Simulation summary

| compound | symmetry | system | functional | remark | result |
|---|---|---|---|---|---|
| Pb6SSe3Te2 | C2/m | neutral Pb self-interstitial, 36-atom cell | PBEsol | - | calculated gap between the highest occupied and lowest unoccupied levels 0.000 eV |
| O4SiTi | P-42_1m | - | SevenNet-0 (machine-learned potential) | - | E_form -2.8 eV per atom |
| ZrNbAlC | P-6m2 | - | PBEsol | - | DOS near E_F (about ±0.4 eV) 0.384 states/eV per atom |
| Ge2Mo2TiZr | Pmn2_1 | - | PET-OMat-S (machine-learned potential) | - | K_0 166 GPa |
| GaIn7Se4Te4 | Pm | - | r²SCAN+D3(BJ) | - | lattice parameter a 7.168 Å; lattice constant b 4.142 Å; lattice constant c 17.32 Å; angle between the a and c axes of the conventional cell 90.28 ° |
| Ca4LaSe5 | I4/mmm | neutral missing Ca atom (site 2 of 2), 30-atom cell, from the pure elements | PET-OMat-S (machine-learned potential) | - | E_f 2.3 eV |
| CrIr5 | P-62m | (10-10) surface, 4.1 Å film | PBEsol | - | WF 5.3 eV |
| Ni3Sn7 | Im-3m | neutral Sn-on-Ni antisite, 40-atom cell, Sn-rich | optPBE-vdW | doubtful: it includes the strain energy of another functional's geometry | E_f 2.1 eV |
| Ge2MgO6Sn | R3 | 2D sheet, 3 layers | r²SCAN+SOC | - | calculated electronic band gap 3.3 eV |
| In4PAs3 | Pmn21 | neutral As vacancy (site 2 of 3), 32-atom cell, from the pure elements | r2SCAN | doubtful | E_f 2.7 eV |
| AuHfN | R-3m | Ag-for-Au substitution, 1 in 8 | r²SCAN+SOC | - | calculated gap between the highest occupied and lowest unoccupied levels 0.000 eV |
| Al3Nb2Pt | P6_3/mmc | - | PBEsol | - | K_0 179 GPa |